Computed values

Crystal & Space group & System & Method & ρ(300 K) [μΩ·cm] \\
\hline
ordered Ta0.5Nb0.5N & P-6, hexagonal & with the lattice vectors of TaWN2 & r2SCAN & 14.7 \\
Ta4Nb3 & R-3m, rhombohedral & - & r2SCAN & 19.7 \\
HfNbC2 & R-3m & +3% biaxial strain in the (11-20) plane & PBEsol & 24.4 \\
La2RuCu3 & R-3m, rhombohedral & - & PBEsol & 83.9 \\